| Formula | Symmetry | Method | Formation energy [eV atom⁻¹] |
|---|---|---|---|
| KPH | P1 | HSE | -0.36 |
| Mg4Au3Sb | I4/mmm | LDA | -0.48 |
| LaGaO | P4/nmm | GGA-PBEsol | -2.05 |
| In5SbS9 | P31m | r²SCAN+D3(BJ) | -0.74 |